First-principles data

the reaction Mo((CH3)3CN)2(N(CH3)2)2* → Mo((CH3)3CN)2(CH3NCH2)(N(CH3)2)* + H* on Mo(110) precovered with 4.6 O per nm², 1.75 nm² cell; harmonic transition-state theory on r²SCAN+rVV10//rev-vdW-DF2 (remark: the same calculation in rev-vdW-DF2 missed its lab check on clean surfaces' barriers; may be too fast, as any rise to the separated fragments isn't counted); log10 of the forward rate coefficient in s⁻¹ at 200 °C: 9.0; log10 of the forward rate coefficient in s⁻¹ at 300 °C: 9.6; log10 of the forward rate coefficient in s⁻¹ at 400 °C: 10.1; log10 γ (reaction probability per gas-phase collision with the surface, no blocking by the layer, 300 °C): 0.0
gas-phase negative-ion formation process CoF + e⁻ → F⁻ + Co; ωB97M-V//ωB97X-D3(BJ) (remark: not checked against measurements; a ground state's spin is unsure; spin-contaminated); thermodynamic threshold (T = 0 K): 1.53 eV
β-Ga2O3, Mn_Ga, 6-fold O-coordinated Ga site, mean distance 2.00 Å, total magnetic moment 3 μB for q = +1 and 4 μB for q = 0; r²SCAN + one-dimensional multiphonon theory with HSE06 coupling (remark: other routes probably dominate; depends on where the coupling is taken; such values missed their lab check badly, and real capture can be far faster); electron capture cross-section σ_n at 300 K via direct multiphonon emission, defect charge q = +1 before capture: 1.6e-14 cm²
regular near-interface Si-Si bond in SiO2/Si(001) after S addition (model 2), Si side of interface 1, d = 1.9 Å; HSE (remark: one site in one model; the passivant doesn't stay bonded at the defect; the defect moves or rebonds away from this site); net spin moment of the cell at charge 0: 0.00 μB; distance from the S atom to its nearest bonded neighbor, Si, in the 0 charge state: 2.098 Å; IAO charge of the S atom, charge state 0: -0.36 e
tetragonal ZrO2 (P42/nmc) whose cation sites are 3.12% Ga and 3.12% Sc and whose O sites are 1.56% vacant for charge compensation, 0 GPa, Zr30GaScO63 quasirandom supercell, single configuration; r²SCAN+rVV10; volume per cation: 33.34 Å³
cubic diamond (C), Zn_C, defect conc. 1E20/cm3, q = +1, 3 unpaired e⁻, excl. free-carrier scattering; r²SCAN + T-matrix and Boltzmann transport (remark: this method missed its lab check on dopants that give free carriers; leaves out scattering by the defect's spin or reorientation); mode-averaged phonon-defect scattering rate at 4 THz with only the interatomic force constants (IFCs) perturbed: 0.26 ns⁻¹; mode-averaged phonon-defect scattering rate at 6 THz with only the interatomic force constants (IFCs) perturbed: 1.4 ns⁻¹; mode-averaged phonon-defect scattering rate at 8 THz with only the interatomic force constants (IFCs) perturbed: 5.3 ns⁻¹; mode-averaged phonon-defect scattering rate at 12 THz with only the interatomic force constants (IFCs) perturbed: 110 ns⁻¹; mode-averaged phonon-defect scattering rate at 16 THz with only the interatomic force constants (IFCs) perturbed: 140 ns⁻¹; mode-averaged phonon-defect scattering rate at 24 THz with only the interatomic force constants (IFCs) perturbed: 93 ns⁻¹
a single Ir adatom at a B step (with a triangular microfacet) of Ru(0001); r²SCAN+rVV10 (remark: this method missed its lab check on barriers; the slab's magnetism may be an artefact); diffusion barrier for hopping along the lower step edge: 0.818 eV
a free-standing (100) film of 8 cation layers cut from tetragonal (P42/nmc) HfO2, indexed on a 3.6 × 3.6 × 5.2 Å cell, with 1 × (O replaced by 2 F) on each face per 37 Å² cell; r²SCAN+rVV10 (remark: not checked against measurements; it may have no barrier to the lower form; only metastable); CN_eff (cation layer 1 from the higher-E_vac side): 5.6; CN_eff (cation layer 2 from the higher-E_vac side): 6.3; CN_eff (cation layer 3 from the higher-E_vac side): 7.1; CN_eff (cation layer 4 from the higher-E_vac side): 6.7; CN_eff (cation layer 5 from the higher-E_vac side): 6.7; CN_eff (cation layer 6 from the higher-E_vac side): 6.6
rutile GeO2 (P42/mnm), Ti on Ge's site, net spin 0 μB at charge 0 and 1 μB at charge -1; DD-r²SCAN (remark: such values missed their lab check); free-to-bound emission linewidth at 0 K (hole capture in charge state -1): 0.63 eV
an adlayer of atomic Cl on Ni/Si-terminated NiSi(010) (axes b < a < c), 1.16 nm² cell; rev-vdW-DF2 (remark: not checked against measurements; at best metastable in rev-vdW-DF2); average formation energy per adsorbate at a coverage of 13.9 nm⁻², relative to gas-phase Cl2: -1.09 eV
phosphosilicate glass (P/Si molar ratio 0.125, simulated as Si32P4O74), reaction Si-O + HF → Si-F + H-O of one molecule with one Si-O bond, at a typical Si–O–Si linkage of 156°, breaking bond 1.6 Å, target Si bonded to 4 O, leaving O to 2 Si; rev-vdW-DF2 on r²SCAN+rVV10 geometries (remark: the same calculation in r2SCAN+rVV10 missed its lab check on reaction energies; the glass is a bond-switching model); energy of reaction from the separated gas molecule and glass, negative when energetically favored: 0.17 eV
amorphous 1:1:2 indium-gallium-zinc oxide, O atom (bonded to 2 In and 2 Zn at 1.84 to 2.12 Å), non-defective cell, melt-quench realization 2; HSE06 on r²SCAN geometries (remark: such values missed their lab check; a learned potential made the glass); nuclear quadrupole coupling constant C_Q of ¹⁷O: 2.25 MHz
pristine (0001) facet of α-phase Al2O3, O atom (bonded to H and C) of intact adsorbed acetic acid, areal coverage of 0.73 per square nanometer; r²SCAN ΔSCF on r²SCAN+rVV10 geometries (remark: not checked against measurements; at best metastable, as a reacted form is lower; less sure, as electrons probably drifted into a level that the hole pulls down); O 1s core-level shift with respect to the O atom bound to H and C in gaseous AcOH: 0.79 eV; final-state (screening) part of the O 1s shift (relative to O bonded to H and C in gaseous AcOH): -1.10 eV
SiH4 adsorbed on hydroxylated monoclinic ZrO2(-111), with 2.3 terminal OH, 2.3 bridging OH and 2.3 H2O per nm², coverage 0.75 per nm², intact; RPBE-D3//r²SCAN+rVV10 (remark: not checked against measurements); adsorption energy, defined as E(adsorbate/surface) − E(surface) − E(free adsorbate): -0.33 eV
the reaction Al(CH3CH(CH2)CH3)Cl2* → Al(CH3CH(CH2)CH3)Cl* + Cl* on Al/Sc-terminated Al3Sc(111); rev-vdW-DF2; transition-state Al–Cl bond length for the bond being broken: 3.15 Å; absolute value of the transition-state imaginary frequency, frozen slab: 40 cm^-1; net Bader charge on the adsorbate in the activated complex: -1.04 e; ΔE_ZPE‡ for the forward reaction: -0.01 eV
GaP, Hf_Ga, dopant-favourable growth limit, (Δμ_Hf, Δμ_Ga) = (-1.82, 0) eV with respect to the elements; r²SCAN with HSE06 band edges + a polaron self-interaction correction (remark: not checked against measurements); formation energy in the 0 charge state with the Fermi level at the valence band maximum: 2.83 eV
CH2CHCCHCHCHC + O → CHCHCCHCHCHC + OH reaction with all species adsorbed on Rh(111); harmonic transition-state theory on r²SCAN+rVV10//rev-vdW-DF2 (remark: the same calculation in rev-vdW-DF2 missed its lab check on barriers; the slab's lower magnetic state isn't used); log₁₀(k_1/s⁻¹), forward step, per site with θ = 1 for each adsorbed reactant, T = 200 °C: -0.4; log₁₀(k_1/s⁻¹), forward step, per site with θ = 1 for each adsorbed reactant, T = 300 °C: 2.0; log₁₀(k_1/s⁻¹), forward step, per site with θ = 1 for each adsorbed reactant, T = 400 °C: 3.7; log10 of the reverse rate constant in s⁻¹ at 300 °C, per site at unit coverages: 2.2
an isolated pair of neutral Sc and Pt atoms, lowest electronic state found, head-on collision, by centre-of-mass energy; scalar-relativistic MP2 (remark: not checked against measurements; lacks spin-orbit coupling, which matters here; far from CCSD(T), as second order isn't enough); classical turning point at 1 eV: 1.607 Å; classical turning point at 3 eV: 1.562 Å; classical turning point at 10 eV: 1.458 Å
La4Sb3 (I-43d), r2SCAN structure; PBEsol + Boltzmann transport with a constant mean free path (remark: the same calculation in r2SCAN missed its lab check; without dispersion, so weakly bound layers or chains may lie too far apart; the mean Hall coefficient's sign depends on the scattering that is assumed); normal Hall coefficient at 295 K (low field, negative for n-type conduction): -1.63 ×10⁻¹⁰ m³/C
amorphous In-Zn-O with In:Zn = 1:1, In atom (with a share of the trapped electrons; neighbours O at 2.04, 2.42 and 2.43 Å; H at 2.35 Å; nearest metal In at 2.82 Å; 2.22 Å from the defect) at an O vacancy holding one H (charge -1; as H on metal; the missing O was bonded to 1 In and 3 Zn; nearest metals Zn at 1.8 Å, Zn at 2.1 Å, In at 2.2 Å, Zn at 2.4 Å and Zn at 3.3 Å); r²SCAN (remark: such values missed their lab check, which had only other elements; a learned potential made the glass; it may ionize in a larger cell; metals trap two of the electrons, and in HSE06 such forms are almost never as stable as charge +1); ¹¹⁵In NMR quadrupolar coupling parameter C_Q: -520 MHz; electric field gradient asymmetry parameter: 0.46
aqueous [NbOF(OH)2(H2O)2], distorted octahedral, singlet; B3LYP-D4/C-PCM with no outer waters; O–H bond length for the most positively charged H: 0.972 Å; ZPE correction: 207.2 kJ/mol; CN of Nb: 6
Si-doped, O-deficient polar orthorhombic Pca2_1 ZrO2 with Si on 6.25% of cation sites and uncompensated vacancies on 3.12% of O sites, 0 GPa, Zr30Si2O62 quasirandom supercell, single configuration; r²SCAN (remark: not checked against measurements); average clamped static dielectric constant: 26.1; mean optical dielectric constant: 5.27; ε_11^S (static, a = long axis): 20.5; clamped static relative permittivity along b: 27.9; static k value along the polar c axis at fixed strain: 29.8
AlN (wurtzite), Zn content 4.17% and Ta content 2.08% of cation sites, 0 GPa, Al45Zn2TaN48 quasirandom supercell, single configuration; HSE; static dielectric constant perpendicular to c at fixed strain: 8.04; ε_∥(0) for E ∥ c at fixed strain: 9.68
SiF3N(CH3)2* on the Si-terminated hexagonal MoSi2(10-11) surface; optB88-vdW//rev-vdW-DF2 (remark: the same calculation in rev-vdW-DF2 missed its lab check on binding energies); harmonic-oscillator adsorption free energy at 10 Pa, 200 °C: 0.65 eV; harmonic-oscillator adsorption free energy at 10 Pa, 300 °C: 0.91 eV; harmonic-oscillator adsorption free energy at 10 Pa, 400 °C: 1.16 eV
reactant-side complex (gas-phase oxidative addition, IrCl3 + HCl → IrHCl4), triplet multiplicity; PBE0-D3(BJ)//ωB97X-D3(BJ) (remark: not checked against measurements; strong spin-orbit coupling is left out); ΔH(298 K) relative to separated reactants: -58.9 kJ/mol
gas-phase electron-impact dissociative ionization TaOI2 + e⁻ → I⁺ + TaOI + 2e⁻; ωB97M-V//ωB97X-D3(BJ) (remark: not checked against measurements; includes a large, rough spin-orbit shift; a ground state's spin is unsure); thermodynamic threshold (T = 0 K): 14.03 eV
Cu (Fm-3m, cubic), Ca substituting for Cu at an intrinsic stacking fault (ISF) on (111); PBEsol on r²SCAN geometries (remark: not checked against measurements); segregation energy at the site closest to the fault plane (negative = bound): -0.077 eV
hexagonal wurtzite Al0.67Sc0.33N(0001) slab between the Ti-terminated (111) surfaces of two TiN electrodes shorted together, 8 cation planes thick, ordered alloy with zigzag chains of the rarer cation, rock-salt TiN strained to fit the film, abrupt single-domain model, with 1/3 N removed for each outermost cation at its top interface; r²SCAN+rVV10 (remark: not checked against measurements; the electrode is strained by up to 5.6%); difference in average electron barrier height of the two interfaces (polarization up minus down): -0.51 eV; areal energy difference ΔE/A (polarised up minus polarised down): 0.02 J/m2; bias V_TE on the top electrode for degenerate ±P states (linear approximation): -0.01 V
glassy InGaZnO4, O atom (neighbours Ga at 1.85 Å (which has 4 O), Ga at 1.96 Å (5 O), In at 2.16 Å (5 O)), non-defective cell, melt-quench realization 1; r²SCAN (remark: not checked against measurements; a learned potential made the glass); initial-state contribution to the O 1s binding energy shift from the average over O atoms in the defect-free film: 0.43 eV
the gas-phase dissociative ionization e⁻ + IrOF4 → IrOF3 + F⁺ + 2 e⁻; PBE0-D3(BJ)//ωB97X-D3(BJ) (remark: not checked against measurements); thermodynamic threshold (T = 0 K): 20.04 eV
tetragonal HfO2:Si (P42/nmc, Si at 3.12% of cations), 0 GPa, Hf31SiO64 quasirandom supercell, single configuration; r²SCAN+rVV10; density ρ: 10.399 g cm⁻³
EtOH adsorbed on bare Ge(100), with buckled dimers (p(2×2)), molecularly adsorbed at 0.78 per nm²; r²SCAN+rVV10; net Bader charge of the adsorbate: 0.05 e; shift in the local vacuum level above the surface upon adsorption: -0.61 eV